Crystal & System & Theory & Magnetization integrated over the atomic spheres of the AlBr at 22.71 fs [μ_B] & Magnetization integrated over the atomic spheres of the AlBr at 46.06 fs [μ_B] & Magnetization integrated over the atomic spheres of the AlBr at 71.76 fs [μ_B] & Magnetization integrated over the atomic spheres of the AlBr at 102.48 fs [μ_B] & Magnetization integrated over the atomic spheres of the AlBr at 129.75 fs [μ_B] & Magnetization integrated over the atomic spheres of the AlBr at 160.92 fs [μ_B] \\
\hline
aluminum (110) (clean starting surface, added bromine coverage 6.7 nm⁻²) & recoil ejection of AlBr from the surface, kick along the outward normal to the group AlBr as a whole with ligands that it shared with its neighbours, which has 7 Al-Al, 1 Al-Br and 1 Br-Al bonds to the surface and whose Al lies 2.24 Å below the highest atom, 0.90 nm² cell at 0 K, one trajectory after a recoil of 3.651 eV & r2SCAN molecular dynamics & 0.00 & 0.00 & 0.00 & 0.00 & 0.00 & 0.00 \\